DFT results

We ran LAK on r2SCAN geometries on an In atom (bonded to 6 O; to 5 O without the defect; 3.84 Å from the defect) at an O vacancy holding two H (charge 0; as two H on metals; the missing O was bonded to 2 In and 1 Ga; nearest metals Ga at 1.8 Å, In at 2.3 Å, Zn at 2.8 Å, In at 2.9 Å and Zn at 3.5 Å) in amorphous InGaZnO4 cooled from the melt at 270 K/ps (remark: such values missed their lab check, which had only other elements; a learned potential made the glass; includes a lasting rearrangement of the glass) and found that its nuclear quadrupole interaction constant C_Q(¹¹⁵In) is 194 MHz.